## ScKSiSe2S2 (space group No. 4)
HSE06 results
mean Sc-site bond distance (CN = 7): 2.774 Å